Calculated properties

Calculations on Au4GeBi [F-43m] with r2SCAN yield a nearest-neighbour spacing d(Au–Au) of 2.79 Å, a minimum gold–bismuth bond distance d$_{min}$ of 3.28 Å and a minimum gold–germanium bond distance d$_{min}$ of 3.28 Å.
With r2SCAN, we obtain for Sc2ZnGa5 [Pbam] a minimum zinc–gallium bond distance d$_{min}$ of 2.81 Å and a minimum scandium–gallium bond distance d$_{min}$ of 2.84 Å.
Calculations on NpTi$_{2}$O$_{6}$ [C2/m, #12] with r2SCAN yield a minimum titanium–oxygen bond distance d$_{min}$ of 1.86 Å and a minimum neptunium–oxygen bond distance d$_{min}$ of 2.24 Å.
With r2SCAN, we obtain for HgPdP2O7 [C2/c] a minimum phosphorus–oxygen bond distance d$_{min}$ of 1.52 Å, a minimum palladium–oxygen bond distance d$_{min}$ of 2.00 Å and a minimum mercury–oxygen bond distance d$_{min}$ of 2.06 Å.
Calculations on YHf$_{3}$ [P6$_{3}$/mmc, #194] with r2SCAN yield a nearest-neighbour spacing d(Hf–Hf) of 3.15 Å and a minimum yttrium–hafnium bond distance d$_{min}$ of 3.25 Å.
With r2SCAN, we obtain for Sr3Ir3Zn [Cmcm] a nearest-neighbour spacing d(Ir–Ir) of 2.49 Å, a minimum iridium–zinc bond distance d$_{min}$ of 2.62 Å and a minimum strontium–iridium bond distance d$_{min}$ of 3.03 Å.
With r²SCAN+rVV10, we obtain for La$_{5}$YAs$_{6}$ [C2/m, #12] a minimum yttrium–arsenic bond distance d$_{min}$ of 2.99 Å and a minimum lanthanum–arsenic bond distance d$_{min}$ of 3.06 Å.
Calculations on Sc$_{2}$HfIr$_{2}$ [P$\bar{3}$m1, #164] with r2SCAN yield a minimum hafnium–iridium bond distance d$_{min}$ of 2.74 Å and a minimum scandium–iridium bond distance d$_{min}$ of 2.79 Å.
With r²SCAN+rVV10, we obtain for C15H15F2NO3 [P-1] a minimum carbon–hydrogen bond distance d$_{min}$ of 1.08 Å, a minimum carbon–oxygen bond distance d$_{min}$ of 1.21 Å, a nearest-neighbour spacing d(C–C) of 1.33 Å, a minimum carbon–fluorine bond distance d$_{min}$ of 1.35 Å and a minimum carbon–nitrogen bond distance d$_{min}$ of 1.37 Å.
Calculations on Rb6SrCl8 [Fm-3m] with r²SCAN+rVV10 yield a minimum strontium–chlorine bond distance d$_{min}$ of 2.89 Å and a minimum rubidium–chlorine bond distance d$_{min}$ of 3.26 Å.
Calculations on Ta$_{2}$NbFe$_{3}$ [P4/mmm, #123] with r2SCAN yield a minimum tantalum–iron bond distance d$_{min}$ of 2.64 Å and a minimum niobium–iron bond distance d$_{min}$ of 2.67 Å.
With r2SCAN, we obtain for Sc$_{2}$Pd$_{12}$Ge$_{7}$ [P$\bar{6}$, #174] a minimum palladium–germanium bond distance d$_{min}$ of 2.42 Å and a minimum scandium–germanium bond distance d$_{min}$ of 3.03 Å.
With r2SCAN, we obtain for ScHfCoRh [F-43m] a minimum hafnium–cobalt bond distance d$_{min}$ of 2.77 Å, a minimum scandium–cobalt bond distance d$_{min}$ of 2.77 Å and a minimum scandium–rhodium bond distance d$_{min}$ of 2.77 Å.
Calculations on NaTlMgBr4 [P21/m] with r²SCAN+rVV10 yield a minimum magnesium–bromine bond distance d$_{min}$ of 2.46 Å, a minimum sodium–bromine bond distance d$_{min}$ of 2.93 Å and a minimum thallium–bromine bond distance d$_{min}$ of 3.20 Å.
With r2SCAN, we obtain for La$_{2}$IrZn [Amm2, #38] a minimum iridium–zinc bond distance d$_{min}$ of 2.67 Å, a minimum lanthanum–iridium bond distance d$_{min}$ of 2.99 Å and a minimum lanthanum–zinc bond distance d$_{min}$ of 3.06 Å.
With r²SCAN+rVV10, we obtain for Na3Sr2UTe6 [C2/m] a minimum uranium–tellurium bond distance d$_{min}$ of 3.00 Å, a minimum sodium–tellurium bond distance d$_{min}$ of 3.17 Å and a minimum strontium–tellurium bond distance d$_{min}$ of 3.28 Å.
Calculations on YCo$_{2}$SiP [I4mm, #107] with r2SCAN yield a minimum cobalt–phosphorus bond distance d$_{min}$ of 2.23 Å, a minimum cobalt–silicon bond distance d$_{min}$ of 2.26 Å and a minimum yttrium–phosphorus bond distance d$_{min}$ of 3.00 Å.
With r²SCAN+U, we obtain for CsCeCr2O8 [C2/m] a minimum chromium–oxygen bond distance d$_{min}$ of 1.60 Å, a minimum cerium–oxygen bond distance d$_{min}$ of 2.37 Å and a minimum cesium–oxygen bond distance d$_{min}$ of 3.13 Å.
Calculations on Ba$_{2}$BiPdO$_{6}$ [C2/m, #12] with r2SCAN yield a minimum palladium–oxygen bond distance d$_{min}$ of 1.96 Å, a minimum bismuth–oxygen bond distance d$_{min}$ of 2.05 Å and a minimum barium–oxygen bond distance d$_{min}$ of 2.63 Å.
Calculations on Hf$_{3}$Co$_{6}$Si$_{2}$ [Im$\bar{3}$m, #229] with r2SCAN yield a minimum cobalt–silicon bond distance d$_{min}$ of 2.35 Å and a minimum hafnium–cobalt bond distance d$_{min}$ of 2.63 Å.
With r2SCAN, we obtain for AcMg$_{2}$TaN$_{4}$ [Pmn2$_{1}$, #31] a minimum tantalum–nitrogen bond distance d$_{min}$ of 1.94 Å, a minimum magnesium–nitrogen bond distance d$_{min}$ of 2.08 Å and a minimum actinium–nitrogen bond distance d$_{min}$ of 2.48 Å.
Calculations on ScCo$_{2}$Ge$_{2}$ [I4/mmm, #139] with r2SCAN yield a minimum cobalt–germanium bond distance d$_{min}$ of 2.29 Å and a minimum scandium–germanium bond distance d$_{min}$ of 2.97 Å.
Calculations on C24H20CuN14O6 [P-1] with r²SCAN+rVV10 yield a minimum nitrogen–hydrogen bond distance d$_{min}$ of 1.03 Å, a minimum carbon–hydrogen bond distance d$_{min}$ of 1.08 Å, a minimum oxygen–nitrogen bond distance d$_{min}$ of 1.25 Å, a minimum carbon–nitrogen bond distance d$_{min}$ of 1.33 Å and a minimum copper–nitrogen bond distance d$_{min}$ of 1.99 Å.
With r2SCAN, we obtain for PdAu$_{5}$Zn$_{4}$ [P4/mmm, #123] a minimum gold–zinc bond distance d$_{min}$ of 2.66 Å and a minimum palladium–gold bond distance d$_{min}$ of 2.80 Å.